DFT results

According to r2SCAN, neutral v_V in Hf4VC5 (No. 139) (pure-element reservoirs, 50-atom supercell) has a defect formation energy of 4.76 eV.

At the LDA level, Sb_In (site 2 of 2) in In3AlAs4 (No. 166) (substituted fraction x = 1/12) (remark: doubtful: it includes the strain energy of another functional's geometry) shows a substitution energy of 0.22 eV.

At the rMS-RPBEl level, a (100)-oriented Pb4Se3Te surface (No. 44) (thickness t = 15.5 Å) shows an ionization potential of 4.17 eV.

At the PBEsol level, Ti3Rh6Fe2Co (No. 12) shows a bulk modulus of 225 GPa.

According to r2SCAN, Ta5NbTe8 (No. 6) has a volume of 26.2 Å³ per atom.

At the RS-DDH level, BaMg2TeS2 (No. 71) shows a theoretical band gap of 2.30 eV.

According to PBEsol, a (11-20)-oriented Zr2VC surface (No. 194) (thickness t = 4.8 Å) has a net moment of 0.00 μB per atom.

At the HSE06 level, V substituting for Ta in a sheet of Ta2CS2 (1 in 14) shows a substitution energy of 0.67 eV.

At the MGGAC level, HfRhAs (No. 62) (remark: doubtful) shows a density of states within about 0.4 eV of the Fermi level of 0.215 states/eV per atom.

According to PBEsol, S_O (site 3 of 3) in Lu2Si2O7 (No. 12) (substituted fraction x = 1/28) (remark: doubtful: the cell isn't fully relaxed) has a substitution energy of 4.04 eV.

According to PBEsol, neutral Ar_i in Mg2Pt6B (No. 123) (supercell size: 36 atoms) has a density of states within about 0.4 eV of the Fermi level of 0.491 states/eV per atom.

According to r2SCAN, Cr_Ca in CaCu2O3 (No. 59) (substituted fraction x = 1/8) has a spin polarisation near the Fermi level of 3.22 % and a largest spin moment on one atom of 2.508 μB.

According to PBEsol, Bi substituting for Hg in HgZnSe2 (I-42d) (1 in 10) has a substitution energy of 1.14 eV.

According to PBEsol, Zr4CN3 (No. 164) has a volume of 12.0 Å³ per atom.

According to r²SCAN+D3(BJ), Sb4SeTe5 (P2/m) has a mean distance from Sb to its 6 nearest neighbours of 3.037 Å.

At the HSE06 level, a nanosheet of InAsS3 shows an ionization potential of 6.23 eV.